Calculated properties

DFT-HSE06 predicts that Ge3SeTe2 in Pmmn (+2% biaxial strain in the (100) plane) has a calculated bandgap energy of 0.55 eV.
r2SCAN+SOC gives RbPbI3 in R-3c a calculated bandgap energy of 0.98 eV.
DFT-PBEsol predicts that Cu1 Ge3 Sc2 in P$\bar{6}$m2, hexagonal has a calculated bandgap energy of 0.00 eV.
DFT-HSE06 predicts that Y3NiZn2Al3 in P-62m has a calculated bandgap energy of 0.00 eV.
DFT-PBEsol gives Cr2 Ta5 V1 in I4/mmm, tetragonal ((110) plane strained biaxially by +1.5%) a calculated bandgap energy of 0.00 eV.
r2SCAN+D3(BJ) predicts that Ba1 Cu2 Sb2 in P4/nmm, tetragonal has a calculated bandgap energy of 0.00 eV.
evGW0@r2SCAN gives O4 Pb3 Zn1 in Amm2, orthorhombic a calculated bandgap energy of 0.90 eV.
DFT-PBEsol predicts that Bi1 Cu2 La1 O4 in P$\bar{3}$m1, trigonal has a calculated bandgap energy of 1.03 eV.
Experimentally, unstrained AgInSe2 (I-42d) has a band gap of 1.18 eV. DFT-r2SCAN predicts that chalcopyrite silver indium diselenide ((110) plane strained biaxially by -0.5%) has a calculated bandgap energy of 0.38 eV.
Measurements on CuInS2 (chalcopyrite, I-42d) find a band gap of 1.55 eV (direct). r2SCANh predicts that CuAu-ordered copper indium disulfide in P$\bar{4}$m2, tetragonal has a calculated bandgap energy of 1.01 eV.
DFT-PBEsol predicts that Cr2 P1 Pt1 W1 in P4/mmm, tetragonal has a calculated bandgap energy of 0.00 eV.
Experimentally, SiO2 (amorphous) has a band gap of 8.9 eV (approximate). r2SCAN+D3(BJ) predicts that fluorite-type SiO2 in Fm-3m has a calculated bandgap energy of 2.68 eV.